| crystal | symmetry | theory | result |
|---|---|---|---|
| Mg-Zn compound Mg₅Zn | Cm, no. 8 | r²SCAN | CIELAB lightness L* 96; CIE 1976 a* coordinate 0.00; CIE b* 0.00; C*_ab 0.00 |
| C₁₄H₁₁NO₃ | P2₁, no. 4 | r²SCAN+rVV10 | V/N 9.9 Å3/atom |
| SrCa₂Ag₂Ge₂ (strontium calcium silver germanide) | R3̄m, no. 166 | r²SCAN | V_zz at the Sr nucleus -0.65 ×10²¹ V/m²; Sr-site field-gradient asymmetry parameter 0.00; abs(C_Q) for Sr 4.77 MHz; highest nuclear quadrupole resonance frequency of strontium 0.795 MHz; V_zz at the Ca nucleus 1.16 ×10²¹ V/m²; Ca-site field-gradient asymmetry parameter 0.00 |
| InGaF4 | C2/c | r²SCAN | hole band mass in a direction inclined at 2° to [001] 0.51 m_0; effective hole mass parallel to b 1.2 m_0; hole effective mass m_h* at 2° from the (100) normal 9.5 m_0 |
| Cs-Li-Ga-Bi compound Cs₂LiGaBi₂ | Ibam, no. 72 | r²SCAN+rVV10 shifted to the HSE06 gap | index of refraction along a at a wavelength of 589 nm 4.34; real part of the refractive index for E ∥ b at 589 nm 3.53; c-axis refractive index at 589 nm 4.21 |
| ZrMn₂Ge₂ (zirconium manganese germanide) | I4/mmm, no. 139 | r²SCAN | V/N 15.7 Å3/atom |
| Cs₂LiNp₂S₆ (cesium lithium neptunium sulfide) | C2/m, no. 12 | r²SCAN+rVV10 | average electron effective mass 3.00 m_0 |
| C15H18O3S2 | Cc | r²SCAN+rVV10 | average Bader volume of C 9.7 Å^3; average Bader volume of H 6.4 Å^3; average Bader volume of O 19.0 Å^3; average Bader volume of S 16.6 Å^3 |